First-principles data

Task: estimate the r2SCAN result for Ge₂Hf₃ [#127] (+2.4% uniaxial strain along [110]).
Answer: a-axis length 7.184 Å, c 3.671 Å, crystal density 11.94 g/cm^3, ⟨dNN⟩ 2.717 Å, minimum distance from Hf to its nearest neighbors 2.716 Å and maximum distance from Hf to its first-shell neighbors 2.855 Å
When unstrained Ge2Hf3 (U3Si2 type, P4/mbm) is measured, a = 7.06, c = 3.72 Å.

Q: What does PBEsol give for PdAg [Pm]?
A: The near-Fermi-level density of states (DOS, window half-width ≈ 0.2 eV) is 0.540 states/eV per atom.